[DFT-r2SCAN] amorphous 82.4SiO₂-17.6La₂O₃ (mol%) (remark: a learned potential made the glass): static relative permittivity ε_r = 9.552